We ran HSE06 (relaxed in HSE06) on a-InGaZnO4 with interstitial H (168-atom sample no. 8) (remark: a learned potential made the glass; the activation energy is too high, to judge by measurements; corrected for the glass's own relaxation) and found that its long-range migration barrier from the deepest site (charge +1) is 1.41 eV.